Calculated properties

1. CaY₂Pt₃ [P4/mmm, tetragonal]: PET-OMat-S (machine-learned potential) lowest ω_opt(Γ) (< 0 if imaginary) 45.12 cm^-1
2. NdMnOTe₂ [C2/m, monoclinic]: DFT-PBEsol average Nd-site bond length (3 nearest neighbors) 2.355 Å
3. LaYO₃ [Imma, orthorhombic], +2% biaxial strain in the (100) plane: DFT-HSE06 computed VBM–CBM gap 4.96 eV
4. Ag₇In [Fmmm, orthorhombic]: DFT-HSE06 V/N 18.2 Å^3/atom
5. V4GaGe [P4/mmm]: DFT-r2SCAN (remark: doubtful: two programs disagree under PBEsol) k at 589 nm 3.049
6. LiP₃O₈ [C2/m, monoclinic], on the lattice of LiAs3O8: DFT-HSE06 computed minimum direct energy gap 4.579 eV
7. ZnMnO₂F₂ [Cmmm, orthorhombic]: r²SCAN+rVV10 V/N 10.9 Å^3/atom
8. Pd2ZrPb3 [Fmm2]: PET-OMAD-S (machine-learned potential) (remark: without LO-TO splitting) highest-frequency Γ mode without LO–TO splitting 164 cm^-1
9. Cs₂MgSnS₄ [I-42m, tetragonal]: DFT-PBEsol ε(0) 7.7
10. LuNi₂Al₅ [Immm, orthorhombic]: MACE-MPA-0 (machine-learned potential) V/N 16.1 Å^3/atom
11. CsHgScF6 [P312]: PET-MAD-S 1.6 (machine-learned potential) Voigt–Reuss–Hill shear modulus 7.23 GPa, Young's modulus E in the Hill approximation 19.92 GPa, elastic constant C11 50.00 GPa, elastic constant C12 38.65 GPa, elastic constant C13 17.85 GPa, elastic constant C33 26.01 GPa
12. Mg2PbSe2Te [Cmc21]: DFT-HSE06 electron effective mass 0.42 m₀